Simulation summary

compound & symmetry & case & theory & remark & result \\
\hline
Si(NHSiH$_{3}$)$_{2}$F-NHSiH$_{3}$ (silicon nitride cluster model) + OH⁻ in water at the first intermediate of Si-N cleavage & - & 3 further explicit waters, etchant at 1 mol/L, associative path; at this point: adduct & ωB97M-V/SMD//B3LYP-D4 & - & Wiberg bond order between the central Si and the leaving N 0.73; IAO net charge q(Si) of the central atom 1.76 e; q$_{IAO}$(leaving N) -1.18 e; WBI of the newly formed Si–O bond 0.53 \\
gaseous SeBr3 & - & name: selenium tribromide & PBE0-D3(BJ)//ωB97X-D3(BJ) & not checked against measurements & IP_vert 8.92 eV; adiabatic ionisation energy 7.95 eV; vertical electron affinity 2.95 eV; adiabatic electron affinity E$_{ea}$ 3.78 eV; anion VDE 4.04 eV \\
Sr–Sb pair (neutral atoms, isolated) & - & state: lowest found, energy reference: free atoms & scalar-relativistic r2SCAN & not checked against measurements & pair potential V(r) at r = 0.7 Å 980.7 eV; pair potential V(r) at r = 0.8 Å 592.7 eV; pair potential V(r) at r = 0.9 Å 370.1 eV; pair potential V(r) at r = 1 Å 241.3 eV; pair potential V(r) at r = 1.1 Å 162.7 eV; pair potential V(r) at r = 1.2 Å 112.0 eV \\
gas-phase reaction Zn(C2H5)(hfac) → ZnH(hfac) + C2H4 & - & hfac: hexafluoroacetylacetonate & rev-vdW-DF2//PBE0-D3(BJ) & the same calculation in ωB97M-V missed its lab check on main-group barriers & ΔH‡_298 (single step) 184.9 kJ/mol \\
InGaZnO$_{4}$ & P2/m, #10 & Sn replacing Ga complexed with a F interstitial defect, Ga and Zn ordered in rows, charge +1, spin 1/2, about Cs symmetry, nucleus: Ga with 4 O at 1.81 to 1.86 Å, 1.81 Å from the atom with the most spin & r2SCAN on HSE06 geometries & - & ⁶⁹Ga quadrupolar coupling constant C$_{Q}$ 17.3 MHz; atomic spin population (Voronoi partitioning) -0.008 electrons \\
Al$_{3}$Ir & P6$_{3}$/mmc, #194 & vacancy on the Ir sublattice & LAK + defect scattering theory & not checked against measurements; the lattice has imaginary phonons in one or more functionals; may not be converged with the cell's size & Tr(Δρ$_{0}$)/(3c) (c → 0) 29.9 μΩ cm per at.% \\
Ti & P6$_{3}$/mmc, #194 & [0001] tensile deformation with full transverse and shear relaxation & DFT (PBEsol) & not checked against measurements; in r2SCAN the structure is unstable, or nearly so, even before it's strained; another distortion may set in much earlier; sensitive to the electronic smearing; earlier instabilities weren't tested & engineering strain at the peak of the tensile stress–strain curve 45 % \\
bare Ta(110) & - & ordered monolayer of the phosphonic acid C12H27O3P (R-PO(OH)2 → RPO3* + H2, R = dodecyl) & optB88-vdW on rev-vdW-DF2 geometries & this kind of calculation missed its lab check & surface coverage that minimizes the energy per molecule (out of 3.72, 4.35 and 5.21) 3.72 molecules/nm² \\
the aqueous cleavage of the Sn-O bond of Sn(OH)3-OSn(OH)3 (a cluster model of SnO2) by F⁻ & - & 1 further explicit water, etchant at 1 mol/L, a path on which the metal first binds the new group & LC-ωPBE-D3(BJ)/SMD//B3LYP-D4 & this method missed its lab check; includes the metal's uptake of water; the metal may hold too few waters; with so few waters the separated reactants lie too high, so the etchant seems too reactive; forms with a further bridge, which can be much lower, were left out & reactant-complex free energy at 25 °C, referenced to the free reactants -43.7 kJ/mol; G(first intermediate) − G(separated reactants) at 25 °C (intermediate with the bond intact and a new non-water group on the metal) -88.4 kJ/mol; ΔG‡(TS2, H transfer) measured from the separated reactants at 25 °C -40.5 kJ/mol; relative free energy of the bond-intact second intermediate bearing a new non-aqua ligand on the metal (25 °C, sum of isolated reactants set to zero) -106.0 kJ/mol; Gibbs free energy of TS3 (Sn-O bond cleavage) relative to the separated reactants at 25 °C -36.0 kJ/mol; product-complex free energy at 25 °C, referenced to the free reactants -39.8 kJ/mol \\
HfO$_{2}$ (monoclinic, (001) orientation) on SiO$_{2}$ (amorphous) & - & Si atom (bonded to 3 O at 1.67 to 1.70 Å and 1 Hf at 2.79 Å; 1.7 Å from the defect's centre; 0.6 Å into the amorphous SiO2 from the interface) at an O vacancy (charge 0; 0.5 Å into the monoclinic HfO2 from the interface) in a stack & r2SCAN ΔSCF on HSE06 geometries & atoms' shifts narrowly missed their lab check; one small model of the interface; the frozen core made Si's shifts 12% too large in test molecules & change in the same atom's Si 2p binding energy on introducing the defect -1.87 eV \\
[TiCl(OH)$_{4}$]- in aqueous media & - & five-coordinate TBP, S = 0 & B3LYP-D4/C-PCM with no outer waters & - & bond length r(O-H) at the H bearing the most positive charge 0.970 Å; E$_{ZPE}$ 133.1 kJ/mol; CN_Ti 5 \\
PtPb$_{3}$Bi & P4$_{2}$/mnm, #136 & r2SCAN-optimized geometry & HSE06 + Boltzmann transport with a constant relaxation time & the same calculation in r2SCAN missed its lab check on Hall coefficients for a constant mean free path; without dispersion, so weakly bound layers or chains may lie too far apart; the mean Hall coefficient's sign depends on the scattering that is assumed & ordinary Hall effect (OHE) coefficient in a weak a-axis magnetic field at 295 K (negative for electrons) -1.28 ×10⁻¹⁰ m³/C; low-field ordinary Hall coefficient R$_{H}$ at 295 K for B ∥ c -3.44 ×10⁻¹⁰ m³/C; direction-averaged ordinary low-field Hall coefficient R$_{H}$ at 295 K (negative for electrons) -2.00 ×10⁻¹⁰ m³/C \\
reaction Rh(C2H4)2(Cp)* → Rh(C2H4)(Cp)* + C2H4* on Al/Rh-terminated RhAl(110) & - & - & harmonic transition-state theory on RPBE//rev-vdW-DF2 & only an estimate, as no saddle converged; the reactant is unbound in this method, so this means little & log10 k$_{f}$(200 °C) in s⁻¹ 0.9; log10 k$_{f}$(300 °C) in s⁻¹ 3.4; log10 k$_{f}$(400 °C) in s⁻¹ 5.2 \\
a-In–Ga–Zn–O with cation ratio In:Ga:Zn = 4:1:1 & - & In atom (bonded to 5 O; to 6 O without the defect; 2.49 Å from the defect) at an O vacancy holding two H (charge 0; as two H on metals; the missing O was bonded to 2 In, 1 Ga and 1 Zn; nearest metals Ga at 2.0 Å, In at 2.4 Å, Zn at 2.4 Å, In at 2.5 Å and In at 3.2 Å) & r2SCAN meta-GGA & such values missed their lab check, which had only other elements; a learned potential made the glass & ¹¹⁵In quadrupolar coupling constant C_Q 257 MHz; quadrupolar asymmetry 0.47 \\
an extra Cu atom in phosphosilicate glass with one P to eight Si & - & mean over cells' lowest sites & r2SCAN meta-GGA & not checked against measurements; the glass is a bond-switching model & (2+/+) level relative to the valence band maximum 0.42 eV; (+/-) level relative to the valence band maximum 3.61 eV \\
wurtzite AlN & P63mc & Ge on Al's site, charge -1, no free-carrier scattering, averaged over directions & PBEsol (partly with r2SCAN force constants) + T-matrix and Boltzmann transport & the same calculation in r2SCAN missed its lab check on dopants that give free carriers; the defect's scattering is probably a little low & lattice thermal conductivity at 300 K for a defect concentration of 1 × 10¹⁷ cm⁻³ 310 W m⁻¹ K⁻¹; lattice thermal conductivity (LTC) with 1 × 10^18 defects/cm^3 at T = 300 K 294 W m⁻¹ K⁻¹; phonon contribution to the thermal conductivity at 300 K with 1 × 10¹⁹ defects per cm³ 225 W m⁻¹ K⁻¹; k$_{ph}$ (300 K, defect conc. 1e20 cm⁻³) 95.1 W m⁻¹ K⁻¹; lattice thermal conductivity at 300 K for a defect concentration of 1 × 10²¹ cm⁻³ 25.8 W m⁻¹ K⁻¹ \\
SiC & P6$_{3}$mc, #186 & one Si atom replacing one C atom at the (5,3)-type triple Shockley SF on (0001), 4H stacking, Zhdanov indices ordered towards the Si face, total charge 0 e & r2SCAN (VASP) & - & d$_{min}$(Si–Si) at the site nearest the fault plane 2.146 Å; Si off-site displacement (site nearest the fault plane) 0.02 Å; nearest-neighbor Si–Si distance far from the fault 2.146 Å; distance of the Si atom from its ideal site in the bulk-like region far from the fault 0.02 Å; relaxation volume Ω$_{rel}$ in the bulk-like region distant from the fault 15.7 Å3 \\
amorphous In-Zn-O with In:Zn = 1:3 & - & O atom (bonded to 1 In and 2 Zn; 3.86 Å from the defect) at interstitial H (charge -1; as a hydroxyl; nearest metals Zn at 2.2 Å, Zn at 2.4 Å, Zn at 2.4 Å, In at 2.6 Å and Zn at 2.7 Å) & HSE06 on r2SCAN geometries & such values missed their lab check; a learned potential made the glass; it may ionize in a larger cell; metals trap two of the electrons, and in HSE06 such forms are almost never as stable as charge +1; includes a lasting rearrangement of the glass & ¹⁷O QCC (C_Q) 2.98 MHz \\
SiH$_{4}$ on bare θ-TaN(0001) with an Ta outermost layer & - & coverage 1.12 per nm², reacted: split into SiH3 (on Ta) and H (on Ta), 1 Si-H bond opened & vdW-DF2 & the same calculation in r2SCAN+rVV10 missed its lab check; the surface is metastable, as it has a lower form; other products may be lower & adsorption energy with surface reaction, referenced to the gas-phase molecule (exothermic negative) -2.79 eV \\
one H substituting for O in amorphous In-Ga-Zn oxide (In:Ga:Zn = 4:2:3) & - & - & HSE06 (relaxed in HSE06) & a learned potential made the glass; not checked against measurements; leaves out levels buried in the valence band; some of its traps are shallow in r2SCAN, and may ionise in a larger cell & std. dev. over sites of the occupied defect KS level, charge -1 0.25 eV \\
a-In–Ga–Zn–O with cation ratio In:Ga:Zn = 3:1:2 & - & O atom (bonded to 2 In and 1 Ga; 2.76 Å from the defect) at interstitial H (charge -1; as H on metal; nearest metals Zn at 1.7 Å, Zn at 1.7 Å, In at 3.0 Å, In at 3.2 Å and Ga at 3.3 Å) & HSE06 on r2SCAN geometries & such values missed their lab check; a learned potential made the glass; the structure isn't a minimum in HSE06; usually not the lowest form at this charge; includes a lasting rearrangement of the glass & ¹⁷O QCC (C_Q) 6.80 MHz \\
a-In–Ga–Zn–O with cation ratio In:Ga:Zn = 10:1:1 & - & O atom (bonded to 3 In; 3.59 Å from the defect) at an O vacancy (charge 0; the missing O was bonded to 3 In; nearest metals In at 1.7 Å, In at 2.1 Å, In at 2.1 Å, In at 3.1 Å and In at 3.6 Å) & HSE06 on r2SCAN geometries & such values missed their lab check; a learned potential made the glass & ¹⁷O QCC (C_Q) 3.98 MHz \\
O$_{2}$ on a TiN(111) slab whose next N layer is fully exchanged for O & - & coverage 1.08 per nm², reacted: split into 2 × O (on Ti), 1 O-O bond opened & r2SCAN+rVV10 & not checked against measurements; an idealized termination; other products may be lower & adsorption energy with surface reaction, referenced to the gas-phase molecule (exothermic negative) -4.49 eV \\
gas-phase reaction MoF5(NH2) → MoF5 + NH2 & - & - & ωB97M(2)//PBE0-D3(BJ) & not checked against measurements & ΔH$_{diss}$(298 K) of the bond 225.6 kJ/mol \\
N vacancy in a stack of monoclinic ZrO2(010) between TiN(001) electrodes with 5.5 more O per nm² & - & at interface 1 in the electrode's terminating plane, bound to 5 Ti, defect density 9.2×10¹³ per cm² & r2SCAN meta-GGA & one site in one model; the defect moves or rebonds away from this site; includes a wider rearrangement of the stack; not checked against measurements & E$_{form}$ (E$_{F}$ = electrode Fermi level, μ referenced to molecular N$_{2}$) -0.66 eV \\
monoclinic HfO2 & P21/c & Si on Hf's site next to a vacancy of Hf, in its lowest form at each charge & HSE06 hybrid DFT & the supercell may bias an open shell's anisotropy; not checked against measurements & lowest eigenvalue of the elastic dipole tensor in charge state -3, with the Fermi level at the VBM (positive for lattice expansion) 3.2 eV; intermediate principal value of the elastic dipole tensor (positive = expansive) for charge state -3, Fermi level at the VBM 3.8 eV; highest principal component of the elastic dipole tensor, P$_{max}$ (charge state -3, Fermi level at the valence band maximum, positive for expansion of the host) 17.1 eV \\
gas-phase reaction Si(vinyl)(NMe2)3 → SiH(NMe2)3 + C2H2 & - & - & ωB97M(2)//PBE0-D3(BJ) & not checked against measurements & ΔH^‡(298 K), single step 369.4 kJ/mol \\
single Ru atom on freestanding pristine monolayer 1T-PtSe$_{2}$ & - & - & rev-vdW-DF2 on r2SCAN+rVV10 geometries & not checked against measurements; may not be converged; a trap on the path costs more to leave & penetration barrier through the sheet from the landing site 0.40 eV \\
SiH$_{3}$ + NSi$_{2}$H$_{6}$ dissociation channel of the isolated SiH$_{3}$(NSi$_{2}$H$_{6}$) molecule & - & - & B2GP-PLYP-D3(BJ)//ωB97X-D3(BJ) & not checked against measurements & bond dissociation energy at 0 K 4.70 eV \\
NH* + O* → OH* + N* on an Al-terminated RuAl(100) slab & - & - & harmonic transition-state theory on optB88-vdW//rev-vdW-DF2 & the same calculation in rev-vdW-DF2 missed its lab check on barriers; a lower minimum lies just before the saddle & log10 of the forward rate constant in s⁻¹ at 200 °C, per site at unit coverages 5.8; log10 of the forward rate constant in s⁻¹ at 300 °C, per site at unit coverages 7.0; log10 of the forward rate constant in s⁻¹ at 400 °C, per site at unit coverages 7.8 \\
Si & Fd-3m & ordered alloy with Mg on 1 of 16 Si sites, neutral Si15Mg cell of symmetry F-43m, in shear on (111) along [11-2], other stresses relaxed & DFT (PBEsol) & - & shear component of the Cauchy stress at an imposed shear strain of 1.4% 0.38 GPa; shear component of the Cauchy stress at an imposed shear strain of 2.4% 0.66 GPa; shear component of the Cauchy stress at an imposed shear strain of 3% 0.80 GPa; shear component of the Cauchy stress at an imposed shear strain of 3.5% 0.93 GPa; shear component of the Cauchy stress at an imposed shear strain of 4.4% 1.15 GPa; shear component of the Cauchy stress at an imposed shear strain of 4.8% 1.25 GPa \\
wurtzite AlN with Sc on 16.7% of the cation sites & - & (0001) film at +2% biaxial strain, one quasi-random Al40Sc8N48 cell, lowest unconstrained path found for polarization reversal in 48 formula units & HSE06 on r2SCAN+rVV10 geometries & not checked against measurements & ferroelectric switching barrier 65.5 meV per formula unit \\